Relaxed structures from a DFT study of these cases:
- C on O's site with added F near the interface of amorphous SiO2 on amorphous InGaZnO4
- C on O's site near the interface of amorphous SiO2 on amorphous InGaZnO4

They can include metastable forms and reference structures, such as a clean host or a free molecule. Learned potentials proposed many of the starting structures, and made any amorphous part.

A periodic cell (CFGa20In20O149Si35Zn20, net moment 1 μB), relaxed in r2SCAN:
246
Lattice="11 0 0 0 11 0 0 0 26.3236" pbc="T T T"
O 6.91 4.524 0.028
O 4.781 10.267 0.026
Si 9.339 10.023 0.13
O 7.647 9.927 0.167
O 6.741 1.852 0.347
O 9.795 0.493 0.457
O 4.658 3.724 0.537
O 1.536 7.451 0.511
Zn 8.862 2.092 0.568
Zn 0.462 5.734 0.608
Ga 6.304 0.126 0.703
O 2.171 2.492 0.707
O 2.151 10.438 0.788
In 5.388 5.768 0.907
O 9.554 5.964 0.999
O 6.627 7.439 1.154
O 9.987 8.972 1.214
In 8.615 7.492 1.901
Ga 0.91 8.627 1.939
Zn 2.982 3.841 1.981
In 1.921 0.973 2.181
O 9.041 3.142 2.161
O 1.052 4.678 2.218
O 6.082 10.719 2.458
O 4.284 5.356 2.654
Zn 4.63 9.303 2.657
O 2.712 8.388 2.818
Ga 10.664 3.549 2.864
O 6.003 2.773 3.066
O 10.979 7.384 3.112
O 0.769 10.195 3.097
O 0.463 1.965 3.329
O 3.548 10.861 3.297
O 3.145 2.473 3.428
Zn 7.878 2.392 3.473
Ga 5.547 4.426 3.72
Zn 3.655 6.932 3.748
O 8.161 8.425 3.696
Zn 7.417 10.177 3.813
O 7.004 5.541 3.936
In 5.07 1.141 3.954
Zn 0.778 5.797 3.969
Ga 2.274 9.795 4.138
O 8.609 0.672 4.18
O 5.149 8.15 4.206
O 10.299 4.437 4.501
In 10.677 0.495 4.6
In 9.95 8.046 4.806
Zn 6.811 7.315 4.867
O 2.429 6.071 4.981
Ga 2.582 2.144 5.172
O 6.193 10.8 5.242
O 1.797 0.472 5.36
O 7.323 2.892 5.414
O 4.758 4.464 5.383
In 8.256 4.814 5.498
O 2.738 8.916 5.66
O 10.749 9.689 5.692
O 4.314 1.831 5.87
O 8.596 6.87 5.909
Zn 4.994 9.282 5.917
O 0.2 6.859 6.115
Zn 10.847 3.482 6.221
In 7.941 1.026 6.308
O 10.129 1.652 6.338
O 1.852 3.499 6.254
Ga 3.208 4.89 6.313
Ga 1.933 7.432 6.461
Ga 5.654 3.309 6.597
O 6.114 7.879 6.9
O 8.325 10.127 7.241
In 2.049 10.375 7.233
O 9.512 4.572 7.252
O 6.771 4.651 7.335
O 3.207 6.384 7.449
O 6.181 1.641 7.533
Ga 9.977 6.417 7.47
Zn 10.177 9.856 7.512
O 4.24 10.08 7.579
Ga 4.483 0.899 7.655
O 4 3.808 7.834
Ga 7.452 8.653 7.9
O 2.704 1.235 8.039
O 1.469 8.496 8.018
Zn 5.127 6.83 8.222
Zn 10.385 1.583 8.403
O 8.486 2.073 8.463
Ga 2.357 2.953 8.463
Ga 7.983 3.902 8.519
O 8.762 7.447 8.538
O 0.381 10.9 8.503
O 0.531 3.157 8.849
O 0.339 6.043 8.783
Ga 6.757 1.449 9.356
In 2.14 7.019 9.419
O 4.965 0.774 9.628
O 4.117 7.828 9.604
O 6.87 9.266 9.564
Zn 4.75 4.152 9.721
Ga 10.738 4.592 9.741
O 6.523 3.312 9.782
O 8.875 4.892 9.863
In 4.77 9.717 9.914
O 6.224 6.324 10.029
Ga 8.077 6.592 10.143
O 3.085 3.054 10.22
Zn 0.967 9.898 10.199
O 3.46 5.582 10.462
O 7.553 0.79 10.875
In 8.395 9.824 10.938
O 2.845 10.32 10.905
O 10.313 10.627 10.888
O 1.334 8.132 11.071
Ga 4.776 6.802 11.237
In 3.356 1.305 11.265
O 0.436 5.038 11.414
O 8.987 7.611 11.37
O 9.656 2.618 11.463
Zn 2.305 4.327 11.494
In 7.484 2.764 11.684
Ga 10.615 1.124 11.948
O 4.835 8.663 12.006
O 1.322 1.82 12.075
O 5.341 2.18 12.161
F 7.362 5.76 12.427
In 0.179 6.999 12.404
Zn 10.193 4.024 12.663
In 2.748 9.035 12.784
O 7.591 9.573 12.834
C 7.496 4.482 12.946
O 4.564 6.03 12.94
Zn 8.422 7.849 13.325
O 3.466 1.021 13.424
O 2.545 4.315 13.417
O 2.15 6.983 13.409
O 9.91 0.191 13.474
Si 5.024 1.486 13.607
O 10.259 8.457 13.637
Ga 5.8 9.23 13.553
O 9.999 5.699 13.705
O 5.936 0.14 13.76
Zn 7.902 0.289 13.797
Si 3.219 5.782 13.817
O 1.29 10.114 13.751
In 1.881 2.327 14.079
Si 10.756 9.924 14.136
O 10.781 2.877 14.177
O 8.142 2.14 14.368
O 6.746 7.782 14.401
O 4.123 9.226 14.565
O 5.168 2.487 14.837
In 6.592 3.9 14.801
Si 9.505 2.615 15.135
Si 9.717 5.578 15.311
O 3.517 5.77 15.42
O 9.057 4.113 15.685
O 8.668 6.739 15.727
O 10.309 10.035 15.711
Si 7.031 6.931 15.773
O 6.327 5.524 15.937
O 2.035 2.276 16.071
O 0.102 5.712 16.112
Si 4.041 9.824 16.092
O 9.879 1.591 16.323
O 5.401 10.665 16.339
O 2.758 10.752 16.38
O 7.928 10.882 16.568
Si 9.544 0.044 16.708
Si 3.684 5.255 16.947
O 4.5 3.868 17.03
O 6.556 7.82 17.032
Si 2.466 1.174 17.134
O 4.065 8.658 17.207
Si 6.521 0.28 17.297
O 6.341 1.899 17.382
O 2.19 5.035 17.572
Si 0.667 5.558 17.614
Si 4.989 2.642 17.94
O 4.479 6.269 17.939
Si 5.183 7.712 17.897
O 3.8 1.558 17.999
O 9.999 10.759 18.223
O 1.318 0.983 18.257
O 0.631 7.04 18.28
O 10.689 4.571 18.467
O 6.423 10.69 18.805
Si 10.968 0.746 19.076
O 10.102 2.103 19.288
O 5.406 3.189 19.408
O 5.679 8.207 19.369
Si 10.396 3.615 19.742
Si 1.191 7.428 19.734
O 2.638 8.16 19.665
Si 5.851 9.719 19.962
O 3.154 4.051 20.411
O 0.321 0.086 20.499
O 0.187 8.443 20.498
O 4.337 10.061 20.453
O 1.363 6.064 20.576
O 0.7 3.536 20.679
Si 4.733 3.909 20.669
O 9.169 4.171 20.674
O 5.271 5.424 20.882
Si 3.346 8.881 20.941
Si 1.81 4.607 21.084
O 6.76 9.827 21.286
Si 0.616 9.76 21.357
O 4.068 7.709 21.816
O 2.173 9.602 21.783
O 4.994 3.038 22.005
Si 5.031 6.446 22.11
Si 8.861 3.978 22.253
O 7.576 3.035 22.474
O 6.504 6.982 22.453
O 1.963 4.724 22.679
O 10.809 9.851 22.729
Si 6.758 10.382 22.826
O 6.091 0.856 22.899
O 8.92 8.038 22.864
Si 6.144 2.457 22.976
O 10.188 3.422 22.986
O 8.561 5.404 23.028
Si 7.879 6.878 23.245
O 8.329 10.6 23.198
O 4.403 5.579 23.358
Si 9.446 9.468 23.453
Si 2.948 5.055 23.899
O 6.061 9.371 23.853
O 5.83 2.947 24.488
Si 10.593 3.403 24.561
O 2.362 6.33 24.724
O 0.768 2.32 24.792
O 2.991 3.683 24.773
O 7.602 6.905 24.853
O 9.749 9.366 25.027
O 3.035 0.914 25.099
O 2.837 9.065 25.066
O 10.922 4.887 25.18
O 9.155 3.116 25.299
Si 2.275 2.35 25.413
In 8.723 5.217 25.625
In 6.182 8.43 25.641
Si 2.744 7.561 25.709
Si 3.181 10.462 25.871
Si 5.977 3.195 26.079
O 4.297 7.265 26.194

A periodic cell (CFGa20In20O149Si35Zn20, charge +4, net moment 1 μB), relaxed in r2SCAN:
246
Lattice="11 0 0 0 11 0 0 0 26.3236" pbc="T T T"
O 6.897 4.485 0.008
O 4.731 10.203 0.146
Si 9.36 10.05 0.182
O 7.666 9.883 0.28
O 6.75 1.819 0.375
Zn 8.882 2.092 0.482
O 1.577 7.404 0.486
O 9.807 0.499 0.616
O 4.67 3.653 0.581
Zn 0.43 5.755 0.603
Ga 6.299 0.089 0.732
O 2.156 2.415 0.745
O 2.066 10.303 0.805
In 5.374 5.724 0.867
O 9.51 5.994 0.993
O 6.476 7.488 1.192
O 10.042 8.969 1.22
In 8.499 7.583 1.696
Ga 0.989 8.676 1.81
Zn 3.038 3.777 1.942
O 9.147 3.15 2.113
In 1.891 0.9 2.172
O 1.111 4.639 2.184
O 6.068 10.755 2.52
Zn 4.662 9.318 2.607
O 4.323 5.326 2.671
Ga 10.771 3.496 2.833
O 2.854 8.389 2.796
O 0.207 7.374 3.032
Zn 7.912 2.28 3.224
O 6.079 2.734 3.204
O 0.782 10.149 3.154
O 3.509 10.897 3.329
O 0.564 1.949 3.442
O 3.224 2.53 3.507
O 8.195 8.463 3.58
Ga 5.547 4.396 3.749
Zn 3.773 6.928 3.718
Zn 0.946 5.787 3.844
Zn 7.442 10.206 3.816
O 7.005 5.528 3.85
In 5.034 1.145 4.029
Ga 2.316 9.715 4.108
O 8.591 0.752 4.189
O 5.212 8.188 4.302
O 10.432 4.388 4.497
In 10.043 8.053 4.562
In 10.656 0.485 4.651
Zn 6.908 7.331 4.71
O 2.526 6.053 4.971
Ga 2.514 2.087 5.148
In 8.434 4.762 5.154
O 6.254 10.862 5.318
O 1.699 0.468 5.494
O 4.823 4.472 5.46
O 7.289 3.088 5.704
O 8.68 6.82 5.704
O 2.736 8.948 5.696
O 10.503 9.673 5.667
O 4.192 1.723 5.965
O 0.295 6.898 5.996
Zn 5.129 9.293 5.976
In 7.861 1.106 6.299
Zn 10.8 3.444 6.287
Ga 3.207 4.835 6.269
O 10.018 1.67 6.387
O 1.843 3.444 6.358
Ga 2.015 7.41 6.416
Ga 5.738 3.494 6.772
O 6.298 7.981 7.034
Ga 9.958 6.407 7.13
O 9.367 4.633 7.174
In 2.056 10.349 7.279
O 3.263 6.329 7.438
Zn 10.068 9.674 7.491
O 4.3 10.072 7.641
O 8.26 10.43 7.577
Ga 4.508 0.914 7.68
O 6.136 1.813 7.689
O 6.468 4.948 7.815
O 3.972 3.791 7.878
Zn 5.281 6.612 7.965
O 1.618 8.409 8.077
Ga 7.521 8.826 8.076
Ga 2.323 2.938 8.345
O 9.256 7.83 8.32
O 2.731 1.137 8.372
Zn 10.223 1.459 8.392
O 0.299 10.793 8.43
Ga 7.987 4.189 8.65
O 8.473 2.35 8.697
O 0.51 3 8.824
O 0.307 5.925 8.761
In 2.274 6.888 9.335
Ga 6.766 1.681 9.49
O 4.457 7.608 9.596
O 5.01 0.714 9.735
Zn 4.73 4.082 9.74
Ga 10.753 4.3 9.842
Ga 9.979 6.901 9.805
O 6.985 9.226 9.803
In 4.837 9.617 9.81
O 9.081 5.146 9.877
O 6.56 3.503 10.088
Zn 0.719 9.749 10.071
O 3.046 3.085 10.214
O 3.477 5.625 10.643
In 2.995 1.079 10.725
O 0.382 7.834 10.685
O 2.598 9.966 10.732
O 6.609 6.507 10.938
O 10.27 10.817 10.876
O 7.489 1.017 11.053
In 8.318 10.161 11.119
O 8.688 7.369 11.337
O 9.838 2.851 11.45
O 0.563 5.085 11.368
Ga 4.701 6.868 11.432
Zn 2.355 4.25 11.572
C 7.511 7.022 11.594
In 7.755 2.92 11.917
Ga 10.678 1.241 12.031
O 4.83 8.672 12.094
O 1.444 1.804 12.165
O 3.887 0.534 12.552
O 5.767 2.603 12.641
In 0.387 7.018 12.624
Zn 10.604 4.109 12.769
F 7.401 4.729 12.898
In 2.943 9.535 12.875
O 7.644 9.627 13.024
O 4.565 5.823 13.113
O 2.338 7.199 13.296
Si 4.961 1.389 13.411
O 9.905 0.258 13.459
O 2.309 4.498 13.513
O 10.342 8.578 13.566
O 10.117 5.757 13.705
Ga 5.814 9.295 13.667
O 1.324 10.309 13.824
Si 3.116 5.879 13.923
Zn 8.513 8.099 13.92
O 5.964 0.243 13.961
Zn 7.904 0.381 14.102
O 8.247 2.296 14.055
In 5.615 4.141 14.088
In 1.999 2.37 14.223
O 10.871 2.841 14.163
Si 10.789 10.052 14.154
O 4.162 2.385 14.44
O 6.602 7.777 14.455
O 4.125 9.302 14.629
Si 9.499 2.689 15.045
Si 9.736 5.61 15.302
O 6.351 5.253 15.539
O 3.435 5.85 15.501
O 8.582 6.752 15.54
O 9.142 4.158 15.628
Si 6.904 6.726 15.681
O 10.25 10.062 15.69
O 9.746 1.621 16.216
O 1.792 2.076 16.171
O 0.056 5.887 16.152
Si 4.02 9.74 16.224
O 7.873 10.909 16.449
O 5.392 10.532 16.461
O 2.736 10.645 16.528
Si 9.492 0.095 16.696
O 4.39 3.81 16.876
Si 3.565 5.195 17.018
O 6.511 7.402 17.067
O 4.071 8.453 17.172
Si 6.505 0.266 17.331
Si 2.383 1.075 17.265
O 6.237 1.867 17.29
O 2.065 4.948 17.557
Si 0.585 5.599 17.668
Si 4.928 2.652 17.894
O 3.739 1.572 18.018
O 4.402 6.12 18.043
Si 5.159 7.545 17.962
O 9.902 10.815 18.204
O 0.664 7.059 18.342
O 1.286 0.862 18.419
O 10.56 4.625 18.452
O 6.536 10.683 18.833
Si 10.863 0.747 19.151
O 10.036 2.137 19.253
O 5.38 3.295 19.301
O 5.729 8.185 19.331
Si 10.331 3.646 19.735
O 2.672 8.147 19.699
Si 1.224 7.425 19.808
Si 5.903 9.69 19.963
O 3.15 4.036 20.381
O 4.383 10.057 20.393
O 0.102 0.076 20.583
O 0.681 3.537 20.595
Si 4.736 3.956 20.627
O 1.388 6.053 20.634
O 0.216 8.441 20.552
O 9.144 4.211 20.703
O 5.233 5.484 20.86
Si 3.365 8.928 20.952
Si 1.803 4.562 21.076
O 6.782 9.756 21.303
Si 0.601 9.777 21.4
O 2.19 9.723 21.725
O 5.051 3.068 21.938
O 4.081 7.772 21.863
Si 5.001 6.463 22.129
Si 8.869 4.003 22.286
O 7.6 3.051 22.527
O 6.474 6.964 22.532
O 1.947 4.574 22.677
O 6.106 0.862 22.81
O 10.866 9.794 22.815
Si 6.786 10.396 22.813
Si 6.153 2.457 22.945
O 8.9 8.051 22.932
O 10.226 3.453 22.973
O 8.563 5.413 23.111
O 8.358 10.622 23.175
O 4.356 5.544 23.333
Si 7.863 6.889 23.302
Si 9.456 9.485 23.481
Si 2.919 4.986 23.881
O 6.072 9.454 23.899
O 5.794 2.878 24.483
Si 10.604 3.386 24.548
O 2.3 6.278 24.661
O 0.751 2.28 24.82
O 2.978 3.645 24.823
O 7.585 6.921 24.921
O 2.85 9.014 25.049
O 9.737 9.443 25.065
O 3.004 0.846 25.168
O 9.136 3.092 25.237
O 10.914 4.848 25.224
Si 2.257 2.301 25.434
In 8.722 5.189 25.6
Si 2.739 7.486 25.636
In 6.108 8.408 25.608
Si 3.146 10.383 25.897
Si 5.97 3.146 26.062
O 4.294 7.164 26.088

A periodic cell (CFGa20In20O149Si35Zn20, charge +3), relaxed in r2SCAN:
246
Lattice="11 0 0 0 11 0 0 0 26.3236" pbc="T T T"
O 6.908 4.561 0.023
Si 9.354 10.067 0.07
O 7.658 9.999 0.204
O 4.738 10.315 0.153
O 9.877 0.527 0.344
Zn 8.945 2.096 0.34
Zn 0.501 5.858 0.441
O 6.785 1.926 0.485
O 1.611 7.511 0.502
O 4.696 3.74 0.642
Ga 6.305 0.171 0.738
O 2.148 2.491 0.719
O 2.079 10.38 0.829
In 5.442 5.828 0.933
O 9.601 6.078 0.934
O 6.637 7.528 1.157
O 10.059 9.076 1.169
In 8.646 7.615 1.811
Ga 0.989 8.79 1.831
O 9.255 3.296 1.853
Zn 3.089 3.874 1.918
O 1.236 4.805 2.041
In 1.97 1.005 2.174
O 6.099 10.88 2.53
Ga 10.864 3.657 2.615
O 4.379 5.461 2.721
Zn 4.684 9.434 2.675
O 2.795 8.498 2.855
Zn 7.959 2.553 2.95
O 0.068 7.536 3.026
O 0.75 10.243 3.219
O 0.563 2.092 3.287
O 3.547 10.981 3.33
O 3.275 2.569 3.43
O 6.203 2.931 3.459
O 8.216 8.654 3.559
Zn 1.001 5.994 3.691
Ga 5.635 4.625 3.834
O 7.088 5.764 3.787
Zn 3.787 7.062 3.759
Zn 7.562 10.425 3.805
In 5.091 1.257 4.026
O 8.57 1.106 4.065
O 10.52 4.62 4.213
Ga 2.319 9.868 4.153
O 5.23 8.325 4.293
In 10.638 0.726 4.577
In 10.061 8.377 4.634
Zn 6.972 7.565 4.808
In 8.642 5.114 5.014
O 2.468 6.241 4.963
Ga 2.571 2.197 5.115
O 6.372 0.018 5.313
O 1.65 0.598 5.445
O 4.88 4.657 5.51
O 9.856 10.131 5.65
O 8.74 7.07 5.726
O 2.83 9.179 5.755
O 4.154 1.648 5.922
Zn 0.002 3.711 5.971
Zn 5.18 9.451 5.977
O 1.913 3.624 6.101
O 7.611 3.607 6.073
O 0.323 7.495 6.087
In 7.914 1.414 6.172
O 10.087 1.999 6.253
Ga 3.201 5.017 6.279
Ga 2.094 7.629 6.447
Ga 5.753 3.825 6.943
O 9.791 4.942 6.918
O 6.371 8.137 6.958
Ga 10.122 6.809 7.345
In 2.214 10.649 7.306
O 3.343 6.583 7.369
O 6.242 2.112 7.51
Zn 10.064 10.06 7.547
Ga 4.752 1.064 7.661
O 4.451 10.23 7.679
O 3.96 4.019 7.82
O 8.071 10.856 7.848
Ga 8.288 4.228 7.961
O 6.594 5.129 7.977
Zn 5.409 6.729 8.023
Ga 7.61 8.956 8.03
Zn 10.518 1.861 8.198
O 9.349 8.318 8.191
O 1.743 8.797 8.234
O 0.41 0.148 8.367
O 2.996 1.301 8.479
O 0.646 6.274 8.517
O 8.657 2.466 8.621
Ga 2.619 3.113 8.612
O 0.802 3.28 8.889
Ga 7.532 1.05 9.244
O 9.188 5.257 9.266
Ga 0.008 4.843 9.422
In 2.391 7.146 9.37
O 5.63 0.842 9.578
O 4.543 7.588 9.589
O 6.959 9.131 9.759
Zn 0.75 9.536 9.841
In 4.916 9.674 9.774
Zn 5.187 2.554 10.434
O 3.285 2.941 10.457
O 6.693 3.855 10.63
O 3.081 10.093 10.724
O 10.26 10.306 10.717
O 3.062 5.765 10.752
In 2.554 1.019 10.886
O 8.057 0.696 11.016
C 7.039 5.014 11.039
Ga 8.923 5.635 11.063
O 6.271 5.994 11.195
O 1.372 8.142 11.164
In 8.436 9.431 11.208
O 10.852 5.205 11.255
Ga 4.55 6.666 11.343
Ga 10.12 0.929 11.677
O 9.578 2.75 11.704
O 9.077 7.359 11.691
Zn 2.835 4.203 11.793
O 0.9 1.533 11.946
O 4.64 8.315 12.183
O 5.596 2.126 12.278
In 7.659 2.469 12.311
In 0.194 6.974 12.476
Zn 10.851 3.816 12.812
In 2.659 9.005 12.761
O 3.342 0.927 12.938
O 7.498 9.268 13.08
O 4.194 5.303 13.157
F 7.087 4.277 13.319
O 9.69 10.92 13.285
O 1.851 4.296 13.437
Si 4.861 1.247 13.457
O 2.061 6.964 13.574
Ga 5.64 8.947 13.649
O 5.737 10.897 13.639
O 10.053 5.51 13.681
Zn 8.439 7.638 13.66
O 10.327 8.348 13.82
O 1.199 10.239 13.79
Si 2.764 5.57 14.003
In 1.544 1.412 14.059
Si 10.64 9.887 14.139
Zn 7.711 10.948 14.142
O 8.062 1.861 14.318
O 10.713 2.491 14.274
O 6.424 7.427 14.437
In 5.381 4.104 14.577
O 3.923 9.114 14.586
O 4.807 2.204 14.733
Si 9.352 2.464 15.152
Si 9.664 5.404 15.253
O 3.281 5.472 15.539
O 8.543 6.594 15.507
O 8.993 3.98 15.58
O 10.237 10.13 15.696
Si 6.891 6.63 15.778
O 2.047 1.921 15.922
O 6.314 5.172 15.931
O 10.981 5.634 16.145
Si 3.916 9.6 16.154
O 5.272 10.474 16.305
O 7.778 10.72 16.444
O 9.591 1.563 16.463
O 2.614 10.453 16.543
Si 9.382 10.992 16.76
O 4.305 3.659 17.029
Si 3.462 5.035 17.12
O 6.531 7.454 17.11
Si 2.34 0.951 17.159
O 4.063 8.374 17.175
Si 6.382 0.106 17.271
O 6.166 1.707 17.381
O 1.978 4.856 17.716
Si 0.468 5.457 17.677
O 3.641 1.378 18.046
Si 4.842 2.454 17.981
O 4.363 6.035 18.013
Si 5.139 7.455 17.96
O 1.095 0.905 18.176
O 0.482 6.94 18.32
O 9.789 10.668 18.27
O 10.454 4.477 18.461
O 6.387 10.465 18.745
Si 10.803 0.662 19.095
O 9.952 2.011 19.346
O 5.258 3.054 19.421
O 5.625 8.026 19.398
O 2.525 8.063 19.632
Si 10.249 3.534 19.763
Si 1.073 7.346 19.762
Si 5.784 9.564 19.949
O 4.259 9.94 20.354
O 0.249 0.009 20.484
O 3.072 4 20.46
O 0.089 8.378 20.521
O 0.604 3.486 20.632
O 1.26 6.001 20.626
Si 4.652 3.832 20.694
O 9.034 4.12 20.679
O 5.233 5.34 20.854
Si 3.259 8.789 20.893
Si 1.707 4.536 21.112
O 6.661 9.755 21.279
Si 0.553 9.696 21.358
O 3.992 7.627 21.768
O 2.116 9.535 21.752
O 4.936 3.007 22.053
Si 4.974 6.38 22.067
Si 8.784 3.955 22.265
O 6.431 6.946 22.433
O 7.523 2.999 22.549
O 1.873 4.637 22.718
O 10.768 9.818 22.741
O 8.849 8.015 22.812
Si 6.691 10.355 22.802
O 6.022 0.823 22.892
O 10.178 3.442 22.91
Si 6.087 2.418 23.016
O 8.496 5.383 23.04
O 8.269 10.575 23.146
Si 7.812 6.86 23.214
O 4.345 5.519 23.317
Si 9.377 9.437 23.407
Si 2.902 5.023 23.89
O 5.996 9.375 23.863
Si 10.588 3.461 24.475
O 5.789 2.858 24.563
O 2.356 6.324 24.72
O 0.733 2.362 24.787
O 2.986 3.682 24.821
O 7.558 6.918 24.832
O 9.646 9.322 24.992
O 10.906 4.937 25.11
O 2.881 9.08 25.067
O 2.971 0.896 25.152
O 9.114 3.198 25.164
Si 2.233 2.353 25.417
In 8.725 5.27 25.597
In 6.195 8.45 25.624
Si 2.793 7.561 25.674
Si 3.155 10.454 25.91
Si 5.984 3.22 26.119
O 4.34 7.253 26.153

A periodic cell (CFGa20In20O149Si35Zn20, charge +1), relaxed in r2SCAN:
246
Lattice="11 0 0 0 11 0 0 0 26.3236" pbc="T T T"
O 6.875 4.517 -0.001
Si 9.326 10.057 0.112
O 4.753 10.263 0.129
O 7.63 9.931 0.184
O 6.719 1.861 0.394
O 9.757 0.53 0.453
O 1.566 7.453 0.523
Zn 8.833 2.126 0.617
O 4.644 3.719 0.595
Zn 0.461 5.767 0.587
Ga 6.306 0.129 0.764
O 2.181 2.456 0.757
O 2.105 10.379 0.848
In 5.411 5.772 0.934
O 9.549 6.01 0.986
O 6.596 7.482 1.19
O 10.02 9.021 1.184
In 8.614 7.563 1.851
Ga 0.977 8.705 1.89
Zn 3.046 3.832 1.995
In 1.986 0.969 2.24
O 9.089 3.203 2.19
O 1.13 4.699 2.165
O 6.139 10.747 2.536
O 4.361 5.354 2.707
Zn 4.723 9.318 2.696
Ga 10.761 3.563 2.814
O 2.825 8.407 2.827
O 0.076 7.443 3.067
O 6.069 2.764 3.184
O 0.817 10.184 3.192
O 0.502 1.967 3.318
O 3.607 10.892 3.352
Zn 7.935 2.441 3.506
O 3.211 2.497 3.493
O 8.215 8.489 3.656
Ga 5.624 4.438 3.781
Zn 3.771 6.949 3.762
O 7.08 5.568 3.878
Zn 0.915 5.875 3.873
Zn 7.525 10.249 3.864
In 5.134 1.143 4.085
Ga 2.362 9.768 4.14
O 8.628 0.794 4.252
O 5.228 8.187 4.288
O 10.459 4.503 4.431
In 10.716 0.55 4.646
In 10.037 8.12 4.742
Zn 6.928 7.344 4.835
O 2.522 6.08 4.962
Ga 2.662 2.136 5.225
In 8.487 4.862 5.305
O 6.325 10.838 5.357
O 1.806 0.509 5.451
O 4.874 4.496 5.458
O 7.39 3.082 5.603
O 2.78 8.991 5.716
O 8.695 6.872 5.81
O 10.338 9.838 5.752
O 4.325 1.738 6.014
O 0.341 7.009 6.043
Zn 5.172 9.285 5.997
Zn 10.965 3.579 6.168
O 10.179 1.798 6.296
O 1.932 3.496 6.29
Ga 3.258 4.909 6.293
In 8.002 1.121 6.404
Ga 2.055 7.479 6.483
Ga 5.739 3.471 6.794
O 6.317 7.899 6.94
O 9.597 4.651 7.153
In 2.236 10.471 7.281
O 3.332 6.44 7.4
Ga 10.168 6.476 7.4
O 4.367 10.072 7.647
O 6.298 1.869 7.686
O 6.665 4.879 7.729
Zn 10.132 9.796 7.663
Ga 4.772 0.871 7.831
O 4.053 3.933 7.838
O 8.165 10.443 7.829
Ga 7.682 8.627 7.926
Zn 5.357 6.49 8.017
Zn 10.589 1.656 8.248
O 9.43 7.993 8.193
O 1.713 8.573 8.162
O 0.506 10.961 8.354
O 3.006 1.244 8.486
O 8.703 2.163 8.507
Ga 2.582 3.069 8.5
Ga 8.071 3.964 8.581
O 0.599 5.993 8.614
O 0.757 3.14 8.925
In 2.331 6.986 9.396
Ga 7.25 1.335 9.537
Ga 10.896 4.642 9.646
O 9.085 5.157 9.598
O 4.563 7.475 9.589
O 5.574 0.406 9.671
O 7.268 8.316 9.763
In 4.874 9.47 9.869
Zn 0.995 9.642 9.938
O 6.901 3.132 10.038
O 3.261 3.102 10.383
Ga 8.219 6.629 10.429
Zn 5.109 3.564 10.597
O 2.948 10.13 10.703
O 10.438 10.475 10.685
In 2.757 1.137 10.823
O 3.119 5.783 10.839
In 8.603 9.551 10.929
O 8.082 0.636 11.07
O 5.809 5.378 11.122
O 1.434 8.114 11.138
O 0.484 5.055 11.335
O 9.674 2.854 11.423
O 9.385 7.61 11.395
Ga 4.55 6.68 11.514
Ga 10.228 1.085 11.591
Zn 2.301 4.269 11.627
C 7.084 5.529 11.611
O 1.028 1.68 11.873
In 7.775 3.441 12.054
O 4.697 8.476 12.088
In 0.152 6.977 12.36
O 5.597 2.794 12.473
Zn 10.772 3.897 12.734
In 2.627 9.05 12.742
O 7.483 9.385 12.738
O 3.457 1.201 12.847
F 6.957 6.372 12.804
Zn 7.76 0.416 13.124
O 9.775 0.139 13.228
O 4.259 5.771 13.31
O 5.82 0.193 13.36
Si 4.949 1.563 13.395
Ga 5.717 9.245 13.537
O 2.096 4.323 13.556
O 10.067 5.595 13.623
O 1.956 7.078 13.615
Zn 8.452 8.013 13.699
O 10.341 8.509 13.684
O 1.24 10.38 13.746
In 1.618 1.607 13.943
O 8.087 2.259 13.887
Si 2.77 5.742 14.025
Si 10.668 10.041 14.06
O 10.74 2.653 14.195
In 5.143 4.194 14.496
O 3.972 9.357 14.466
O 6.564 8.066 14.735
O 4.82 2.257 14.838
Si 9.297 2.612 14.946
Si 9.663 5.525 15.191
O 6.425 5.365 15.375
O 8.969 4.106 15.497
O 8.597 6.76 15.454
O 3.235 5.638 15.596
O 10.227 10.211 15.613
Si 6.937 6.821 15.701
O 2.05 1.958 15.856
O 10.959 5.679 16.139
Si 3.988 9.723 16.071
O 9.415 1.633 16.216
O 5.287 10.659 16.247
O 2.672 10.499 16.582
O 7.776 10.704 16.613
Si 9.346 0.078 16.651
O 4.394 3.837 16.982
O 4.221 8.425 16.993
Si 2.389 1.032 17.104
Si 3.413 5.129 17.134
O 6.564 7.188 17.225
Si 6.39 0.214 17.273
O 6.238 1.832 17.365
O 1.938 4.815 17.708
Si 0.447 5.475 17.662
Si 4.901 2.583 17.91
Si 5.139 7.484 17.936
O 3.692 1.525 17.955
O 4.222 6.153 18.081
O 9.901 10.799 18.132
O 1.185 1.061 18.174
O 0.529 6.964 18.293
O 10.422 4.551 18.503
O 6.228 10.622 18.773
Si 10.87 0.74 19.026
O 9.981 2.062 19.326
O 5.277 3.172 19.367
O 5.571 8.137 19.354
O 2.526 8.11 19.646
Si 1.081 7.374 19.746
Si 10.246 3.576 19.788
Si 5.714 9.655 19.951
O 0.293 0.02 20.397
O 3.07 4.028 20.446
O 4.204 9.994 20.44
O 0.064 8.393 20.481
O 1.27 6.035 20.62
O 0.598 3.524 20.66
Si 4.654 3.879 20.668
O 9.046 4.118 20.75
O 5.217 5.387 20.866
Si 3.231 8.809 20.941
Si 1.714 4.57 21.112
Si 0.513 9.72 21.314
O 6.627 9.78 21.272
O 3.986 7.648 21.799
O 2.053 9.514 21.788
O 4.951 3.009 21.994
Si 4.965 6.397 22.105
Si 8.785 3.933 22.335
O 6.433 6.933 22.473
O 7.514 2.98 22.578
O 1.872 4.661 22.711
O 10.676 9.885 22.658
Si 6.635 10.342 22.814
O 5.971 0.816 22.893
O 8.847 8.013 22.875
Si 6.057 2.412 23.006
O 10.141 3.392 23.027
O 8.492 5.37 23.103
O 8.204 10.566 23.181
O 4.332 5.513 23.334
Si 7.808 6.856 23.273
Si 9.351 9.466 23.428
Si 2.883 5.014 23.909
O 5.947 9.339 23.857
O 5.723 2.881 24.525
Si 10.567 3.39 24.599
O 2.332 6.315 24.721
O 2.947 3.659 24.813
O 0.732 2.3 24.852
O 7.547 6.915 24.884
O 9.703 9.408 24.997
O 2.848 9.052 25.096
O 2.993 0.876 25.161
O 10.907 4.881 25.191
O 9.127 3.128 25.341
Si 2.243 2.323 25.46
In 8.705 5.227 25.633
Si 2.754 7.533 25.705
In 6.142 8.44 25.656
Si 3.159 10.431 25.93
Si 5.936 3.181 26.098
O 4.305 7.219 26.171
